Simulation summary

HSEsol predicts that an ultrathin sheet of bismuth sulfide (Bi2S3) has a calculated smallest direct gap of 2.218 eV.